Relaxed structures from a DFT study of interstitial N in HfZrO4 (P21)

They can include metastable forms and reference structures, such as a clean host or a free molecule. Learned potentials proposed many of the starting structures, and made any amorphous part.

A periodic cell (Hf16NO64Zr16, charge -1), relaxed in r2SCAN with forces of up to 0.12 eV/Å left:
97
Lattice="-0.0046 0 10.5321 10.0993 0 5.2652 -0.0023 10.1551 5.266" pbc="T T T"
N 2.316 0.981 1.788
Zr 1.165 2.698 2.461
O 2.877 3.336 3.38
O 5.221 1.274 3.846
O 0.194 1.383 3.901
O 0.202 6.403 3.857
O 0.183 3.894 4.077
O 2.878 0.756 4.591
O 7.907 0.766 4.56
O 2.879 5.848 4.57
Hf 3.888 2.555 5.088
Hf 1.17 0.049 5.409
Hf 6.236 0.019 5.428
Hf 1.206 5.12 5.444
O 2.201 8.336 5.887
O 2.212 3.301 5.966
O 7.254 3.291 5.955
O 4.872 1.296 6.459
O 9.897 1.328 6.491
O 4.871 6.371 6.461
O 4.885 3.834 6.677
O 2.15 0.724 7.166
O 7.232 0.707 7.187
O 2.172 5.811 7.194
O 7.216 5.812 7.18
Zr 1.199 2.567 7.74
Zr 6.255 2.556 7.733
Zr 1.209 7.709 7.691
Zr 6.232 7.653 7.734
O 1.596 10.018 7.712
Zr 3.868 0.033 8.05
Zr 8.993 0.055 8.055
Zr 3.879 5.118 8.073
Zr 8.919 5.146 8.071
Zr 3.815 10.099 8.066
O 2.906 3.267 8.6
O 7.956 3.281 8.601
O 3.028 8.127 8.583
O 7.963 8.338 8.587
O 0.184 1.314 9.145
O 5.243 1.29 9.11
O 5.281 6.345 9.138
O 0.214 6.403 9.115
O 5.253 3.814 9.345
O 0.211 3.852 9.328
O 0.163 8.911 9.348
O 5.289 8.889 9.333
O 2.84 0.764 9.759
O 7.923 0.778 9.818
O 7.918 5.822 9.84
O 2.901 5.783 9.868
Hf 8.939 7.65 10.34
Hf 3.875 2.545 10.362
Hf 8.942 2.588 10.367
Hf 3.91 7.614 10.378
Hf 6.247 0.031 10.681
Hf 1.183 5.14 10.685
Hf 6.237 5.084 10.706
Hf 1.18 0.017 10.755
O 7.253 3.295 11.233
O 2.21 3.353 11.229
O 7.221 8.343 11.195
O 2.205 8.381 11.188
O 4.904 1.295 11.691
O 9.903 1.311 11.741
O 4.874 6.352 11.74
O 9.936 6.382 11.726
O 9.801 8.879 11.84
O 4.87 3.819 11.949
O 9.936 3.843 11.938
O 4.875 8.909 11.922
O 7.224 0.713 12.447
O 2.158 5.817 12.459
O 7.232 5.804 12.453
Zr 6.23 2.539 13
Zr 1.19 7.678 12.984
Zr 6.259 7.656 12.983
Zr 8.943 0.041 13.328
Zr 3.875 5.113 13.331
Zr 8.945 5.122 13.325
O 2.93 8.325 13.836
O 7.954 3.267 13.864
O 7.949 8.351 13.864
O 5.259 6.37 14.394
O 5.256 3.825 14.6
O 0.219 8.931 14.552
O 5.264 8.917 14.58
O 7.922 5.827 15.1
Hf 8.934 2.575 15.614
Hf 3.912 7.638 15.605
Hf 8.92 7.646 15.624
Hf 6.233 5.094 15.965
O 7.245 8.374 16.489
O 9.913 6.406 16.996
O 9.894 3.888 17.171
O 4.867 8.907 17.177
O 9.921 8.934 17.18

A periodic cell (Hf32NO128Zr32, charge -1), relaxed in r2SCAN with forces of up to 0.10 eV/Å left:
193
Lattice="10.1016 -10.1551 -0.0009 -10.1016 -10.1551 0.0009 -10.097 0 -10.5312" pbc="T T T"
Hf -13.975 -15.231 -10.362
Hf -8.931 -15.191 -10.378
Hf -3.868 -10.158 -10.362
Hf -13.977 -10.149 -10.371
Hf -8.928 -10.141 -10.369
Hf -13.982 -5.079 -10.352
Hf -8.92 -5.067 -10.36
Hf -19.032 -10.166 -10.311
O -2.901 -11.988 -9.871
O -7.914 -1.85 -9.908
O -7.887 -16.957 -9.832
O -12.953 -11.951 -9.831
O -7.899 -11.941 -9.842
O -12.948 -6.871 -9.833
O -7.896 -6.875 -9.838
O -2.852 -6.878 -9.838
O -15.303 -8.874 -9.372
O -5.254 -13.957 -9.339
O -10.299 -13.926 -9.337
O -10.296 -8.869 -9.338
O -5.237 -8.879 -9.339
O -0.208 -8.851 -9.311
O -10.281 -3.8 -9.337
O -5.24 -3.802 -9.339
O -10.307 -16.446 -9.151
O -0.314 -11.459 -9.22
O -5.234 -16.5 -9.114
O -15.342 -11.424 -9.145
O -10.282 -11.401 -9.136
O -5.243 -11.414 -9.132
O -10.277 -6.337 -9.131
O -5.228 -6.34 -9.123
N -7.793 -19.353 -8.75
O -12.999 -14.515 -8.613
O -7.954 -14.502 -8.61
O -2.888 -14.522 -8.612
O -12.985 -9.454 -8.615
O -2.878 -9.462 -8.612
O -7.945 -9.441 -8.616
O -7.944 -4.372 -8.612
Zr -8.947 -17.641 -8.066
Zr -13.978 -12.678 -8.059
Zr -8.918 -12.662 -8.069
Zr -3.859 -12.675 -8.077
O 1.593 -10.312 -8.09
Zr -13.983 -7.625 -8.066
Zr -8.915 -7.601 -8.072
Zr -3.855 -7.612 -8.063
Zr -8.905 -2.475 -8.103
Zr -11.298 -15.182 -7.725
Zr -6.236 -15.207 -7.735
Zr -16.402 -10.232 -7.723
Zr -11.284 -10.137 -7.74
Zr -6.233 -10.137 -7.74
Zr -1.121 -10.127 -7.738
Zr -11.271 -5.055 -7.743
Zr -6.237 -5.052 -7.727
O -12.252 -11.988 -7.197
O -7.207 -11.972 -7.195
O -2.166 -11.981 -7.199
O -12.258 -6.908 -7.199
O -7.205 -6.911 -7.201
O -2.159 -6.883 -7.193
O -7.088 -2.054 -7.212
O -7.243 -16.979 -7.148
O -4.864 -13.955 -6.672
O -9.92 -13.927 -6.674
O -14.998 -8.898 -6.684
O -9.923 -8.87 -6.675
O -4.87 -8.882 -6.68
O -9.898 -3.787 -6.682
O -4.838 -3.827 -6.659
O 0.178 -8.801 -6.633
O -4.854 -16.501 -6.467
O -9.936 -16.437 -6.453
O -9.907 -11.402 -6.475
O -4.854 -11.411 -6.475
O -4.851 -6.352 -6.463
O -9.905 -6.332 -6.47
O -14.927 -11.443 -6.448
O 0.149 -11.424 -6.436
O -7.254 -14.457 -5.964
O -2.194 -14.497 -5.974
O -12.311 -9.405 -5.973
O -7.255 -9.404 -5.979
O -2.198 -9.396 -5.981
O -2.198 -4.324 -5.959
O 2.859 -9.416 -5.938
O -7.213 -4.411 -5.924
Hf -6.229 -17.772 -5.451
Hf -11.272 -12.676 -5.436
Hf -6.221 -12.675 -5.442
Hf -1.183 -12.696 -5.442
Hf -11.28 -7.604 -5.447
Hf -6.227 -7.606 -5.444
Hf -1.17 -7.596 -5.436
Hf -6.211 -2.569 -5.422
Hf -8.918 -15.21 -5.093
Hf -3.879 -15.23 -5.105
Hf -13.987 -10.148 -5.102
Hf -8.932 -10.138 -5.107
Hf -3.869 -10.143 -5.114
Hf 1.159 -10.133 -5.11
Hf -8.926 -5.074 -5.099
Hf -3.874 -5.081 -5.098
O -2.848 -17.024 -4.57
O 2.2 -11.951 -4.597
O -7.901 -11.936 -4.576
O -2.85 -11.944 -4.573
O -7.908 -6.882 -4.568
O -2.857 -6.872 -4.564
O 2.2 -6.867 -4.561
O -2.847 -1.79 -4.565
O -5.246 -13.955 -4.075
O -0.195 -13.952 -4.072
O -10.305 -8.871 -4.072
O -5.247 -8.878 -4.084
O -0.207 -8.87 -4.056
O 4.853 -8.875 -4.068
O -5.233 -3.814 -4.053
O -0.191 -3.791 -4.072
O -5.23 -16.496 -3.867
O -0.182 -16.492 -3.865
O -10.288 -11.408 -3.882
O -5.227 -11.419 -3.882
O -0.179 -11.411 -3.858
O 4.87 -11.419 -3.861
O -5.238 -6.343 -3.857
O -0.179 -6.335 -3.859
O -2.891 -14.516 -3.355
O -7.952 -9.438 -3.369
O -2.895 -9.446 -3.352
O -2.895 -19.597 -3.349
O -7.944 -14.522 -3.34
O 2.158 -14.513 -3.344
O 2.144 -9.45 -3.344
O -2.887 -4.365 -3.345
Zr -3.867 -17.763 -2.803
Zr -8.922 -12.668 -2.804
Zr -3.871 -12.674 -2.81
Zr 1.185 -12.669 -2.813
Zr -8.922 -7.607 -2.797
Zr -3.874 -7.611 -2.8
Zr 1.184 -7.602 -2.798
Zr -3.866 -2.524 -2.799
Zr -6.235 -15.224 -2.476
Zr -1.183 -15.215 -2.475
Zr -11.278 -10.136 -2.472
Zr -6.246 -10.145 -2.485
Zr -1.182 -10.136 -2.473
Zr 3.864 -10.137 -2.474
Zr -6.239 -5.067 -2.461
Zr -1.182 -5.064 -2.468
O -7.184 -12.008 -1.959
O -2.16 -17.054 -1.927
O -2.162 -11.979 -1.93
O 2.891 -11.975 -1.935
O -7.218 -6.896 -1.927
O -2.16 -6.909 -1.929
O 2.899 -6.912 -1.929
O -2.159 -1.821 -1.933
O -4.864 -13.962 -1.415
O 0.174 -13.942 -1.415
O -9.934 -8.87 -1.398
O -4.878 -8.885 -1.428
O 0.18 -8.875 -1.403
O 5.23 -8.877 -1.41
O -4.869 -3.803 -1.405
O 0.18 -3.799 -1.409
O -4.854 -16.495 -1.2
O 0.195 -16.482 -1.204
O -9.894 -11.412 -1.246
O -4.849 -11.418 -1.214
O 0.192 -11.409 -1.203
O 5.239 -11.412 -1.21
O -4.871 -6.349 -1.187
O 0.195 -6.338 -1.2
O -7.277 -9.412 -0.778
O -2.203 -14.485 -0.704
O 2.841 -14.462 -0.712
O -2.205 -9.404 -0.708
O 2.848 -9.406 -0.704
O 7.893 -9.407 -0.709
O -2.207 -4.353 -0.703
O 2.86 -4.352 -0.707
Hf -1.174 -17.761 -0.179
Hf -6.208 -12.703 -0.196
Hf -1.183 -12.676 -0.177
Hf 3.879 -12.68 -0.176
Hf -6.244 -7.635 -0.17
Hf -1.178 -7.604 -0.17
Hf 3.881 -7.61 -0.171
Hf -1.181 -2.532 -0.186

A periodic cell (Hf16NO64Zr16, atomic moments summing to 0.7 μB), relaxed in r2SCAN with forces of up to 0.34 eV/Å left:
97
Lattice="-0.0046 0 10.5321 10.0993 0 5.2652 -0.0023 10.1551 5.266" pbc="T T T"
O 2.049 0.487 2.053
Zr 1.099 2.471 2.606
O 2.881 3.218 3.276
O 0.144 1.242 3.933
O 5.237 1.265 3.868
O 0.181 6.353 3.867
O 0.173 3.81 4.106
O 2.844 0.748 4.581
O 7.916 0.767 4.579
O 2.856 5.777 4.554
Hf 3.881 2.537 5.086
Hf 6.234 -0.001 5.422
Hf 1.171 5.09 5.442
O 2.193 3.268 5.941
O 2.173 8.294 5.928
O 7.297 3.299 5.968
O 4.858 1.272 6.449
O 9.835 1.271 6.534
O 4.843 6.334 6.461
O 4.874 3.804 6.642
O 2.146 0.683 7.205
O 7.182 0.682 7.189
O 2.145 5.759 7.191
O 7.187 5.757 7.204
Zr 1.199 2.556 7.731
Zr 6.256 2.553 7.698
Zr 6.225 7.604 7.749
Zr 1.195 7.654 7.715
Zr 3.861 5.064 8.064
Zr 8.909 5.078 8.072
Zr 3.864 10.14 8.071
O 2.956 3.147 8.563
O 7.987 3.2 8.591
O 2.912 8.308 8.599
O 7.943 8.33 8.611
O 5.287 1.241 9.104
O 5.212 6.339 9.133
O 0.142 6.405 9.119
O 0.224 1.3 9.178
O 5.307 3.816 9.283
O 0.187 8.897 9.325
O 5.244 8.884 9.325
O 0.243 3.862 9.355
O 2.954 0.529 9.83
O 7.898 5.807 9.829
O 2.791 5.9 9.769
O 7.9 0.707 9.856
Hf 4.013 2.414 10.287
Hf 8.912 2.53 10.403
Hf 3.86 7.614 10.35
Hf 8.932 7.624 10.364
Hf 1.197 0.025 10.735
Hf 6.215 5.066 10.699
Hf 1.075 5.282 10.669
Hf 1.163 10.154 10.72
O 2.519 3.782 11.035
N 2.157 2.514 11.249
O 7.254 3.27 11.233
O 7.245 8.346 11.223
O 2.172 8.358 11.215
O 4.876 1.228 11.748
O 4.833 6.324 11.716
O 9.896 6.355 11.735
O 9.905 1.29 11.773
O 4.926 3.782 11.948
O 4.867 8.869 11.911
O 9.902 8.887 11.918
O 9.921 3.82 11.951
O 7.203 5.776 12.448
O 2.131 5.863 12.441
O 7.22 0.689 12.462
Zr 6.253 2.532 13.025
Zr 6.213 7.608 12.988
Zr 1.166 7.658 13.021
Zr 3.837 5.076 13.29
Zr 8.908 5.095 13.323
Zr 3.871 10.125 13.301
Zr 8.889 10.147 13.328
Zr 8.928 0.027 13.361
O 2.921 8.262 13.835
O 7.975 3.242 13.883
O 7.921 8.314 13.866
O 5.22 6.325 14.376
O 5.24 3.799 14.592
O 0.202 8.914 14.613
O 5.263 8.859 14.584
O 7.896 5.823 15.102
Hf 8.983 2.567 15.649
Hf 3.871 7.603 15.611
Hf 8.893 7.661 15.618
Hf 6.21 5.079 15.955
Hf 6.228 10.112 15.977
O 7.221 8.33 16.506
O 9.822 6.414 17.027
O 10.04 3.852 17.203
O 4.851 8.859 17.2
O 9.897 8.922 17.2

A periodic cell (Hf16NO64Zr16, charge +2, atomic moments summing to 0.8 μB), relaxed in r2SCAN with forces of up to 0.31 eV/Å left:
97
Lattice="-0.0046 0 10.5321 10.0993 0 5.2652 -0.0023 10.1551 5.266" pbc="T T T"
O 2.131 0.628 2.013
Zr 1.131 2.517 2.585
O 2.872 3.261 3.31
O 0.171 1.303 3.912
O 5.244 1.293 3.893
O 0.19 6.369 3.875
O 0.201 3.83 4.088
O 2.853 0.784 4.596
O 7.931 0.794 4.589
O 2.847 5.825 4.554
Hf 3.884 2.56 5.104
Hf 6.254 0.022 5.445
Hf 1.169 5.125 5.445
Hf 1.19 0.021 5.46
O 7.289 3.339 5.963
O 2.208 8.357 5.958
O 2.223 3.319 6.081
O 4.871 1.301 6.473
O 9.9 1.322 6.511
O 4.844 6.37 6.486
O 4.831 3.828 6.68
O 7.22 0.745 7.185
O 2.17 0.784 7.229
O 2.151 5.806 7.197
O 7.183 5.772 7.216
Zr 1.035 2.565 7.653
Zr 6.266 2.587 7.677
Zr 1.216 7.696 7.721
Zr 6.26 7.64 7.774
Zr 8.922 0.031 8.046
Zr 3.906 5.207 8.035
Zr 8.926 5.11 8.067
Zr 3.884 10.151 8.101
O 7.985 3.245 8.583
O 2.922 8.36 8.622
O 7.971 8.355 8.631
O 2.698 3.285 9.008
O 5.35 1.261 9.122
O 5.236 6.372 9.148
O 0.133 6.468 9.123
O 0.238 1.333 9.176
O 5.223 3.822 9.266
O 0.143 3.928 9.292
O 5.269 8.907 9.349
O 0.215 8.952 9.328
O 7.9 5.822 9.834
O 2.798 5.964 9.751
O 3.037 0.565 9.856
O 7.947 0.712 9.86
N 2.27 3.627 10.303
Hf 4.225 2.347 10.385
Hf 8.879 2.565 10.36
Hf 3.881 7.652 10.378
Hf 8.95 7.652 10.378
Hf 1.049 5.37 10.633
Hf 1.238 0.053 10.728
Hf 6.212 5.091 10.693
O 2.167 2.545 11.059
O 7.16 3.24 11.192
O 2.196 8.392 11.249
O 7.274 8.375 11.248
O 4.835 6.343 11.731
O 9.907 6.387 11.749
O 4.957 1.199 11.798
O 9.902 1.324 11.761
O 4.808 3.764 11.913
O 9.837 3.849 11.889
O -0.006 3.881 11.902
O 4.892 8.891 11.931
O 9.941 8.932 11.922
O 2.139 5.787 12.387
O 7.165 5.763 12.444
O 7.255 0.71 12.484
Zr 6.232 7.63 13.003
Zr 1.176 7.665 13.036
Zr 6.261 2.555 13.056
Zr 3.849 5.119 13.331
Zr 8.886 5.15 13.321
Zr 3.874 10.134 13.307
Zr 8.936 0.03 13.382
O 2.932 8.283 13.839
O 7.961 3.265 13.865
O 7.939 8.358 13.871
O 5.229 6.36 14.407
O 5.238 3.832 14.6
O 0.236 8.93 14.617
O 5.282 8.885 14.593
O 7.891 5.87 15.094
Hf 8.962 2.589 15.643
Hf 3.89 7.653 15.623
Hf 8.916 7.715 15.613
Hf 6.225 5.12 15.96
Hf 6.308 10.08 15.995
O 7.253 8.337 16.534
O 9.813 6.458 17.042
O 4.885 8.873 17.222
O 9.932 8.954 17.214

A periodic cell (Hf32NO128Zr32, charge +2, atomic moments summing to 0.8 μB), relaxed in r2SCAN with forces of up to 0.15 eV/Å left:
193
Lattice="10.1016 -10.1551 -0.0009 -10.1016 -10.1551 0.0009 -10.097 0 -10.5312" pbc="T T T"
Hf -13.977 -15.223 -10.356
Hf -9.058 -14.954 -10.444
Hf -8.918 -10.125 -10.358
Hf -3.868 -10.143 -10.36
Hf -13.968 -5.079 -10.368
Hf -8.922 -5.068 -10.353
Hf -13.888 -10.252 -10.343
Hf -18.978 -10.142 -10.343
O -7.919 -17.764 -10
O -13.002 -6.918 -9.858
O -12.948 -11.987 -9.8
O -7.919 -11.955 -9.836
O -2.839 -11.948 -9.829
O -7.892 -6.862 -9.812
O -2.799 -6.845 -9.813
O -7.897 -1.821 -9.835
O -5.256 -13.978 -9.353
O -10.389 -13.877 -9.304
O -15.25 -8.981 -9.278
O -10.278 -8.856 -9.322
O -5.236 -8.875 -9.328
O -0.212 -8.863 -9.297
O -10.298 -3.79 -9.318
O -5.246 -3.819 -9.325
O -5.276 -16.564 -9.166
O -10.096 -16.451 -9.166
O -15.316 -11.463 -9.105
O -10.272 -11.384 -9.128
O -5.232 -11.419 -9.131
O -0.168 -11.406 -9.142
O -5.219 -6.352 -9.115
O -10.3 -6.332 -9.131
O -7.956 -14.532 -8.695
O -2.907 -14.553 -8.619
O -13.006 -14.55 -8.586
O -12.948 -9.455 -8.597
O -7.934 -9.437 -8.596
O -2.903 -9.45 -8.601
O -7.948 -4.373 -8.59
O -7.975 -19.708 -8.534
Zr -3.867 -12.689 -8.074
Zr -8.921 -7.595 -8.061
Zr -3.862 -7.607 -8.053
Zr -8.915 -2.516 -8.065
Zr -8.978 -17.827 -7.958
Zr -13.965 -12.717 -8.024
Zr -8.92 -12.659 -8.048
Zr -13.941 -7.623 -8.032
Zr -6.25 -15.211 -7.76
Zr -11.28 -15.234 -7.741
Zr -16.331 -10.197 -7.703
Zr -1.202 -10.164 -7.742
Zr -11.259 -10.14 -7.717
Zr -6.225 -10.135 -7.732
Zr -6.241 -5.076 -7.726
Zr -11.272 -5.043 -7.73
O -7.229 -17.071 -7.281
O -12.252 -11.981 -7.179
O -7.208 -11.979 -7.195
O -2.153 -12.002 -7.199
O -12.248 -6.898 -7.202
O -2.123 -6.922 -7.206
O -7.194 -1.86 -7.17
O -7.222 -6.9 -7.139
O -9.917 -13.97 -6.678
O -4.879 -13.961 -6.687
O -14.971 -8.89 -6.662
O -4.873 -8.873 -6.658
O -9.91 -3.795 -6.659
O -9.91 -8.876 -6.646
O 0.159 -8.896 -6.635
O -4.875 -3.812 -6.642
O -9.916 -16.511 -6.452
O -4.877 -16.496 -6.496
O -9.89 -11.423 -6.456
O -4.849 -11.42 -6.473
O 0.196 -11.416 -6.465
O -9.893 -6.335 -6.467
O -14.952 -11.428 -6.442
O -4.846 -6.345 -6.449
O -7.268 -14.49 -6.01
O -2.206 -14.491 -5.97
O -12.304 -9.398 -5.96
O -2.209 -9.408 -5.973
O 2.842 -9.4 -5.963
O -2.201 -4.337 -5.976
O -7.247 -9.406 -5.947
O -7.244 -4.342 -5.943
Hf -6.219 -12.692 -5.45
Hf -11.303 -7.597 -5.461
Hf -6.225 -17.771 -5.447
Hf -11.271 -12.69 -5.436
Hf -1.172 -12.687 -5.435
Hf -6.222 -7.613 -5.422
Hf -1.185 -7.616 -5.418
Hf -6.225 -2.533 -5.425
Hf -8.932 -15.225 -5.095
Hf -3.9 -15.229 -5.115
Hf -8.915 -10.157 -5.089
Hf -3.872 -10.156 -5.1
Hf 1.172 -10.15 -5.083
Hf -13.975 -10.145 -5.084
Hf -8.934 -5.052 -5.096
Hf -3.875 -5.056 -5.1
O -2.879 -17.034 -4.589
O -7.882 -11.928 -4.561
O -2.839 -11.946 -4.564
O 2.205 -11.941 -4.564
O -2.864 -6.854 -4.582
O 2.197 -6.873 -4.598
O -2.841 -1.798 -4.559
O -7.876 -6.857 -4.429
O -5.262 -13.958 -4.082
O -0.191 -13.947 -4.063
O -5.239 -8.879 -4.056
O -0.191 -8.87 -4.062
O 4.853 -8.866 -4.074
O -0.197 -3.793 -4.066
O -10.317 -8.862 -4.047
O -5.251 -3.786 -4.037
O -5.245 -16.491 -3.874
O -0.245 -16.481 -3.913
O -10.276 -11.403 -3.856
O -5.216 -11.434 -3.88
O -0.176 -11.41 -3.86
O 4.878 -11.409 -3.856
O -0.19 -6.335 -3.861
O -5.275 -6.333 -3.84
O -7.951 -14.531 -3.358
O -2.927 -14.528 -3.36
O -2.87 -9.418 -3.365
O -2.895 -19.611 -3.329
O 2.157 -14.511 -3.34
O -7.944 -9.397 -3.318
O 2.155 -9.436 -3.34
O -2.9 -4.366 -3.341
Zr -9.078 -7.62 -2.881
Zr -3.878 -17.753 -2.802
Zr -8.923 -12.688 -2.797
Zr -3.877 -12.689 -2.804
Zr 1.209 -12.641 -2.808
Zr -3.832 -7.588 -2.848
Zr 1.189 -7.591 -2.799
Zr -3.843 -2.496 -2.793
Zr -6.237 -15.218 -2.466
Zr -1.236 -15.193 -2.487
Zr -6.245 -10.21 -2.496
Zr -1.167 -10.117 -2.476
Zr 3.877 -10.117 -2.467
Zr -1.179 -5.057 -2.46
Zr -6.191 -4.958 -2.49
Zr -11.29 -10.149 -2.436
O -7.184 -12.043 -1.955
O -2.157 -17.067 -1.937
O -2.177 -11.948 -1.923
O 2.907 -11.931 -1.932
O -2.154 -6.909 -1.921
O 2.899 -6.907 -1.924
O -2.137 -1.818 -1.912
O -7.413 -6.885 -1.528
O -4.871 -13.967 -1.405
O 0.118 -13.867 -1.427
O -9.881 -8.851 -1.37
O -4.762 -8.92 -1.417
O 5.244 -8.869 -1.398
O 0.188 -8.849 -1.4
O -4.863 -3.786 -1.399
O 0.176 -3.789 -1.397
O -4.887 -6.348 -1.258
O -4.849 -16.494 -1.193
O 0.131 -16.407 -1.243
O -9.882 -11.397 -1.189
O -4.834 -11.444 -1.204
O 0.206 -11.377 -1.21
O 5.264 -11.406 -1.202
O 0.196 -6.324 -1.195
O 2.79 -14.343 -0.796
O -2.214 -14.459 -0.71
O -7.09 -9.594 -0.691
O -2.156 -9.448 -0.679
O 2.861 -9.4 -0.69
O 7.919 -9.395 -0.686
O -2.208 -4.332 -0.696
O 2.848 -4.345 -0.696
Hf -1.164 -17.747 -0.164
N 2.259 -16.693 -0.237
Hf -6.218 -12.699 -0.166
Hf -1.195 -12.616 -0.195
Hf 3.876 -12.649 -0.173
Hf -5.883 -7.83 -0.156
Hf -1.164 -7.607 -0.164
Hf 3.881 -7.606 -0.164
Hf -1.155 -2.52 -0.158

A periodic cell (Hf16NO64Zr16, charge +1), relaxed in r2SCAN with forces of up to 0.27 eV/Å left:
97
Lattice="-0.0046 0 10.5321 10.0993 0 5.2652 -0.0023 10.1551 5.266" pbc="T T T"
O 2.108 0.599 2.021
Zr 1.143 2.511 2.547
Zr 3.887 0.014 2.833
O 2.877 3.253 3.304
O 0.175 1.302 3.904
O 5.246 1.3 3.906
O 0.194 6.37 3.868
O 0.206 3.828 4.083
O 2.854 0.785 4.598
O 7.921 0.792 4.585
O 2.852 5.817 4.554
Hf 3.88 2.565 5.112
Hf 6.25 0.031 5.448
Hf 1.175 5.12 5.441
Hf 1.184 0.031 5.46
O 2.198 8.345 5.947
O 7.284 3.332 5.972
O 2.215 3.313 6.065
O 4.864 1.304 6.475
O 9.862 1.303 6.517
O 4.844 6.367 6.482
O 4.835 3.829 6.691
O 7.204 0.731 7.198
O 2.164 0.778 7.23
O 2.158 5.805 7.184
O 7.191 5.783 7.212
Zr 1.049 2.573 7.685
Zr 6.249 2.582 7.709
Zr 1.223 7.689 7.72
Zr 6.254 7.644 7.761
Zr 8.921 0.028 8.052
Zr 8.931 5.106 8.064
Zr 3.9 5.184 8.059
O 7.98 3.247 8.587
O 7.968 8.346 8.625
O 2.925 8.377 8.615
O 2.679 3.317 8.928
O 5.309 1.276 9.125
O 5.236 6.382 9.145
O 0.135 6.454 9.111
O 0.214 1.324 9.169
O 5.235 3.836 9.288
O 0.148 3.913 9.305
O 0.212 8.945 9.335
O 5.271 8.917 9.341
O 2.784 6.015 9.725
O 7.906 5.82 9.838
O 3.018 0.534 9.862
O 7.933 0.723 9.854
Hf 4.125 2.386 10.418
Hf 8.896 2.565 10.36
N 2.491 3.696 10.364
Hf 8.952 7.65 10.376
Hf 3.884 7.666 10.371
Hf 1.081 5.32 10.601
Hf 1.225 0.066 10.725
Hf 6.216 5.082 10.695
O 2.116 2.515 11.053
O 7.198 3.252 11.205
O 2.202 8.406 11.244
O 7.272 8.377 11.238
O 4.835 6.347 11.72
O 9.909 6.382 11.741
O 4.932 1.211 11.815
O 9.894 1.314 11.756
O 9.852 3.85 11.9
O 4.89 8.899 11.93
O 9.938 8.923 11.924
O 4.873 3.779 11.965
O 2.148 5.777 12.381
O 7.177 5.778 12.447
O 7.245 0.703 12.479
Zr 6.232 7.635 12.999
Zr 1.182 7.65 13.018
Zr 6.263 2.548 13.056
Zr 3.858 5.114 13.322
Zr 8.888 5.142 13.325
Zr 3.873 10.144 13.315
Zr 8.934 0.026 13.373
O 2.936 8.266 13.831
O 7.955 3.27 13.877
O 7.943 8.345 13.869
O 5.233 6.361 14.402
O 5.235 3.831 14.621
O 0.233 8.927 14.614
O 5.283 8.887 14.59
O 7.891 5.863 15.101
Hf 3.885 7.651 15.62
Hf 8.92 7.699 15.619
Hf 8.965 2.592 15.653
Hf 6.223 5.114 15.967
Hf 6.277 10.113 15.986
O 7.25 8.353 16.521
O 9.831 6.439 17.029
O 10.073 3.871 17.172
O 4.876 8.879 17.212
O 9.931 8.943 17.212

A periodic cell (Hf16NO64Zr16, charge -1), relaxed in r2SCAN with forces of up to 0.12 eV/Å left:
97
Lattice="-0.0046 0 10.5321 10.0993 0 5.2652 -0.0023 10.1551 5.266" pbc="T T T"
O 2.114 0.709 1.962
Zr 1.178 2.572 2.482
Zr 3.854 0.062 2.814
O 2.896 3.263 3.365
O 0.169 1.293 3.876
O 5.223 1.318 3.883
O 0.161 6.373 3.855
O 0.174 3.835 4.073
O 2.839 0.765 4.61
O 7.898 0.757 4.574
O 2.835 5.84 4.565
Hf 3.876 2.588 5.123
Hf 6.223 0.029 5.438
Hf 1.158 5.094 5.444
O 2.168 3.295 5.941
O 7.223 3.317 5.979
O 2.167 8.387 5.962
O 4.88 1.295 6.449
O 9.879 1.301 6.483
O 4.863 6.433 6.455
O 4.852 3.921 6.63
O 2.015 0.51 7.214
O 7.195 0.735 7.199
O 7.19 5.82 7.196
O 2.169 5.874 7.151
Zr 1.228 2.482 7.731
Zr 6.152 2.593 7.741
Zr 1.167 7.652 7.733
Zr 6.226 7.685 7.726
Zr 8.884 0.04 8.08
Zr 3.835 0.093 8.107
O 3.448 2.401 8.086
Zr 8.891 5.095 8.063
Zr 3.881 5.236 8.071
O 7.913 3.246 8.61
O 2.884 8.356 8.604
O 7.929 8.351 8.617
N 2.73 3.519 8.743
O 0.171 6.358 9.114
O 0.173 1.29 9.153
O 5.343 1.262 9.223
O 5.247 6.427 9.158
O 5.248 3.867 9.306
O 0.167 8.891 9.323
O 5.228 8.945 9.333
O 0.138 3.834 9.372
O 7.891 5.83 9.841
O 2.831 5.891 9.835
O 2.843 0.719 9.911
O 7.922 0.726 9.867
Hf 3.862 2.556 10.308
Hf 8.91 2.558 10.369
Hf 8.908 7.633 10.364
Hf 3.859 7.678 10.379
Hf 1.128 0.022 10.724
Hf 6.205 0.034 10.723
Hf 1.167 5.084 10.701
Hf 6.207 5.114 10.715
Hf 1.132 10.153 10.686
O 7.238 3.305 11.237
O 2.141 8.322 11.196
O 7.219 8.366 11.229
O 2.202 3.303 11.305
O 9.854 1.273 11.73
O 4.83 6.391 11.736
O 9.885 6.364 11.729
O 4.82 1.315 11.777
O 4.858 3.852 11.919
O 4.827 8.941 11.949
O 9.882 8.909 11.935
O 9.924 3.813 11.95
O 7.18 0.721 12.476
O 2.135 5.806 12.464
O 7.187 5.805 12.465
Zr 6.198 2.579 13.001
Zr 1.162 7.657 12.991
Zr 6.196 7.661 13.004
Zr 8.912 0.036 13.329
Zr 3.843 5.106 13.324
Zr 8.911 5.078 13.329
O 7.917 3.251 13.881
O 2.869 8.35 13.87
O 7.909 8.343 13.876
O 5.205 6.382 14.391
O 5.238 3.85 14.588
O 0.17 8.909 14.603
O 5.205 8.921 14.603
O 7.888 5.834 15.095
Hf 8.894 2.57 15.648
Hf 8.904 7.623 15.623
Hf 3.836 7.659 15.62
Hf 6.199 5.127 15.961
O 7.223 8.361 16.489
O 9.888 6.353 16.983
O 9.898 3.829 17.218
O 4.84 8.942 17.207
O 9.86 8.884 17.191
